| compound | space group | system | theory | remark | result |
|---|---|---|---|---|---|
| Sc8RuCu2 | P-1 | neutral Sc interstitial, 33-atom cell | r2SCAN+SOC | - | average DOS within approximately ±0.4 eV of the Fermi level 0.770 states/eV per atom |
| MnCoPd6 | #123 | - | DFT-r2SCAN | - | lattice constant a 3.855 Å; unit-cell edge length c 7.817 Å |
| Sc2CSe | #160 | - | DFT-r2SCAN | - | average volume per atom 21.3 Å^3/atom |
| Nb2In | #139 | neutral point defect In_Nb, calculated in a cell of 27 atoms | SG4 | - | average DOS within approximately ±0.4 eV of the Fermi level 0.814 states/eV per atom |
| CoGe | Pnma | (100) surface, 13.4 Å film | DFT-PBEsol | - | net magnetization 0.23 μ_B/atom |
| RhPd2In6 | #164 | - | DFT-r2SCAN | - | heat of formation -0.45 eV per atom |
| Hf2MoRu | #123 | (110) facet, d_slab = 11.4 Å | HSEsol | - | average DOS within approximately ±0.2 eV of the Fermi level 0.863 states/eV per atom |
| Mg11SbZn6S18 | #1 | - | Hartree-Fock | - | largest single-site spin moment (m_max) 0.639 μ_B |
| CaCuO2 | #65 | - | DFT-r2SCAN | - | lattice constant a 6.711 Å; b-axis length 9.234 Å; unit-cell edge length c 3.101 Å; ρ_calc 4.688 g cm⁻³; avg. NN distance rNN 2.018 Å; minimum atomic pair distance r_min 1.863 Å |
| HfZrC | P3m1 | O substituting for C, 1 in 9 | DFT-r2SCAN | - | average DOS within approximately ±0.4 eV of the Fermi level 0.716 states/eV per atom |
| D03 Fe3Si | - | point defect Ru_Si, substitution level 1/8 | DFT-PBEsol | - | average DOS within approximately ±0.4 eV of the Fermi level 0.971 states/eV per atom; spin polarisation of the electronic states near the Fermi level 16.01 %; net μ_spin per cell 40.82 μ_B; largest single-site spin moment (m_max) 2.485 μ_B |
| SrMg11Pt | #2 | neutral point defect Pt_Mg (next to 8 Mg and 2 Pt), calculated in a cell of 26 atoms | LAK | - | average DOS within approximately ±0.4 eV of the Fermi level 0.456 states/eV per atom |
| Zn2OSe | #122 | point defect S_Se, substitution level 1/8 | MS1 | doubtful: it includes the strain energy of another functional's geometry | substitution energy E_sub -0.32 eV |
| HfZrS3Se | C2/m | sheet, 3 layers | rVV10 | - | average electron effective mass 0.40 m0 |
| Ga5Al7 | #12 | - | MACE-MPA-0 (machine-learned potential) | - | lowest optical-branch frequency at the BZ center (negative for an imaginary mode) 30.75 cm^-1 |
| SrNi2Ga2 | #139 | (101) facet, d_slab = 11.5 Å | N12 | - | work function Φ 3.71 eV |
| PdAu2Sn2 | C2/c | (001) surface, 13.1 Å film | HISS | - | work function Φ 4.61 eV |
| Cs4AcY3Te8 | #12 | - | MACE-MPA-0 (machine-learned potential) | - | heat of formation -1.45 eV per atom |
| ordered NbS0.5Se0.5Te | #156 | neutral point defect Se_Te (site 1 of 2), supercell size: 24 atoms, reference: pure elements | MACE-MPA-0 (machine-learned potential) | doubtful: it includes the strain energy of another functional's geometry | defect formation energy -0.48 eV |
| CaSn2S3 | #139 | (110) facet, d_slab = 5.7 Å | DFT-PBEsol | - | electron affinity (EA) 2.64 eV |
| LaRhSn3 | #107 | neutral point defect B_i, supercell size: 25 atoms, reference: pure elements | DFT-r2SCAN | - | defect formation energy 2.10 eV |
| La2Pt3Ga4Al | #115 | point defect Ba_La, substitution level 1/8 | optPBE-vdW | doubtful: it includes the strain energy of another functional's geometry | substitution energy E_sub 0.94 eV |
| FeAs4 | #12 | (001) facet, d_slab = 4.6 Å | PBEsol+SOC | - | net magnetization 0.19 μ_B/atom |
| quadruple perovskite CaCu3Mn4O12 | #204 | neutral point defect Ca_Cu, supercell size: 40 atoms, reference: pure elements | N12 | doubtful: it includes the strain energy of another functional's geometry | defect formation energy -4.43 eV |